First-principles data

Formula  Space group  System  Method  Surface energy [J/m2]
orthorhombic AlGaP₂  Pmc2₁  (010)-oriented surface, 20.2 Å film  PET-OMat-S (machine-learned potential)  0.6